formula	case	functional	remark	C_Q(¹⁷O) [MHz]	electric field gradient asymmetry parameter
amorphous InGaZnO4	O atom (bonded to 2 In and 1 Ga; 1.56 Å from the defect) at an O vacancy (charge +2; the missing O was bonded to 1 In, 1 Ga and 1 Zn; nearest metals In at 2.2 Å, Ga at 2.4 Å, Zn at 2.7 Å, Zn at 2.8 Å and In at 3.2 Å)	DFT (r2SCAN)	such values missed their lab check; a learned potential made the glass	6.14	0.49